melt-quenched amorphous InGaZnO4 (quench rate 270 K/ps), O atom (bonded to 3 In; 3.24 Å from the defect) at an O vacancy (charge 0; the missing O was bonded to 1 In, 1 Ga and 2 Zn; nearest metals Ga at 1.7 Å, In at 1.8 Å, Zn at 2.5 Å, Zn at 2.6 Å and Ga at 3.4 Å)
functional: LAK on r2SCAN geometries
remark: such values missed their lab check; a learned potential made the glass
NQCC C_Q for ¹⁷O: 2.88 MHz